Within HSE06, an O vacancy near the interface of amorphous Al2O3 on ZnO(11-20) (0.6 Å into the ZnO from interface 2, at a site bonded to 1 Al + 3 Zn) (remark: one site in one model; this method missed its lab check) is found to have an ε(+2/0) − E_VBM, ZnO of 2.51 eV, a CTL (+2/0) depth below the ZnO CBM of 0.01 eV, a (+2/0) charge transition level above the a-Al2O3 VBM of 3.11 eV and a trap level (+2/0) below EC of a-Al2O3 of 2.32 eV.